Simulation summary

formula, case, method, remark, result
bilayer of BiTeBr (Te-Bi-Br from the bottom) in AbC CbA stacking, "stacking order: bottom → top, anions: uppercase", LDA, not checked against measurements, "relative stacking energy (AbC AcB set to zero) 78.73 meV per unit cell; interlayer distance between facing atomic planes 3.722 Å; Δφ (electrostatic potential in vacuum, above minus below) -1330.6 mV"
an antiparallel bilayer of CdCl2 on ZrSe2 in AbC BaC stacking, "sites lettered from the bottom, anions in capitals, strained to a common lattice", LDA, not checked against measurements, "relative stacking energy (AbC AcB set to zero) 13.76 meV per unit cell; interlayer distance between facing atomic planes 2.978 Å; Δφ (electrostatic potential in vacuum, above minus below) 42.3 mV; rigid-layer shear mode frequency 12.6 cm-1; interlayer breathing mode of rigid layers 31.7 cm-1"
a bilayer of PtSSe (S-Pt-Se from the bottom) on SnS2 midway between AbC AcB and AbC BaC stacking, "sites lettered from the bottom, anions in capitals, strained to a common lattice", rev-vdW-DF2, not checked against measurements; sensitive to the choice of valence shells, relative stacking energy (AbC AcB set to zero) 16.76 meV per unit cell; interlayer distance between facing atomic planes 2.986 Å
"heterobilayer of PtSSe over PtSe2, stacked AbC BaC, with atomic planes S, Pt, Se from the bottom up in the upper layer", "stacking sequence read from the bottom up, capital letters denote anions, lattice-matched by strain", optB86b-vdW, not checked against measurements; sensitive to the choice of valence shells, relative stacking energy (AbC AcB set to zero) -12.97 meV per unit cell; interlayer distance between facing atomic planes 2.725 Å
antiparallel bilayer of CdI2-type ZnBr2 on SnS2 with AbC BaC stacking, "stacking sequence read from the bottom up, capital letters denote anions, lattice-matched by strain", LDA, not checked against measurements, "relative stacking energy (AbC AcB set to zero) 1.90 meV per unit cell; interlayer distance between facing atomic planes 3.019 Å; Δφ (electrostatic potential in vacuum, above minus below) 142.3 mV; rigid-layer shear mode frequency 16.5 cm-1; interlayer breathing mode of rigid layers 30.8 cm-1"
an antiparallel bilayer of MgCl2 on HfS2 midway between AbC AcB and AbC BaC stacking, "sites lettered from the bottom, anions in capitals, strained to a common lattice", LDA, not checked against measurements, "relative stacking energy (AbC AcB set to zero) 14.96 meV per unit cell; interlayer distance between facing atomic planes 3.068 Å; Δφ (electrostatic potential in vacuum, above minus below) 107.3 mV"
"heterobilayer of HfSSe over HfSe2, stacked AbC BaC, with atomic planes S, Hf, Se from the bottom up in the upper layer", "stacking sequence read from the bottom up, capital letters denote anions, lattice-matched by strain", LDA, not checked against measurements, "relative stacking energy (AbC AcB set to zero) -1.61 meV per unit cell; interlayer distance between facing atomic planes 2.947 Å; Δφ (electrostatic potential in vacuum, above minus below) -114.6 mV; rigid-layer shear mode frequency 11.6 cm-1; interlayer breathing mode of rigid layers 29.6 cm-1"
bilayer of HfSSe (Se-Hf-S from the bottom) on HfSSe (S-Hf-Se from the bottom) midway between AbC AcB and AbC BaC stacking, "stacking order: bottom → top, anions: uppercase", HSE06-D3(BJ) on r2SCAN+rVV10 geometries, "not checked against measurements; sensitive to the layer spacing, which this method didn't relax", relative stacking energy (AbC AcB set to zero) 21.90 meV per unit cell
"HfSSe/ZrS2 heterobilayer, HfSSe top layer (S-Hf-Se from below) offset by 7/12 of the cell's long diagonal from AbC CbA stacking", "stacking written bottom to top (capitals = anions), both layers on one strained lattice, AbC AcB at 1/3", r2SCAN+rVV10, not checked against measurements, "relative stacking energy (AbC AcB set to zero) 7.71 meV per unit cell; interlayer distance between facing atomic planes 3.126 Å; Δφ (electrostatic potential in vacuum, above minus below) -44.3 mV"
antiparallel bilayer of CdI2-type ZnCl2 with its upper layer shifted 5/12 of the cell's long diagonal from AbC CbA stacking, "sites lettered from the bottom, anions in capitals, AbC AcB is at 1/3", r2SCAN+rVV10, not checked against measurements, "relative stacking energy (AbC AcB set to zero) 5.61 meV per unit cell; interlayer distance between facing atomic planes 3.155 Å; Δφ (electrostatic potential in vacuum, above minus below) -1.8 mV"
antiparallel bilayer of CdI2-type ZnCl2 on PtS2 in AbC CbA stacking, "stacking sequence read from the bottom up, capital letters denote anions, lattice-matched by strain", HSE06-D3(BJ) on r2SCAN+rVV10 geometries, "not checked against measurements; sensitive to the layer spacing, which this method didn't relax", relative stacking energy (AbC AcB set to zero) 80.58 meV per unit cell